DFT results

When a carbon–titanium defect pair (Cᵢ–Ti_{Si}) in 4H-SiC (4H polytype, charge +1, spin 1/2, on the quasi-cubic site of Si, about Cs symmetry, nucleus: C with 3 Si at 1.84 to 1.86 Å and 1 Ti at 2.02 Å, 2.89 Å from the atom with the most spin) is calculated with hybrid DFT (HSE06) (remark: this charge is never the stable one), the principal ¹³C hyperfine coupling constant of smallest magnitude is -1.69 MHz, the A(¹³C) principal value (second largest in magnitude) is -1.83 MHz, the ¹³C hyperfine principal value Azz (largest in magnitude) is 15.1 MHz and the core-polarization correction to the ¹³C Fermi-contact hyperfine coupling is -4.69 MHz.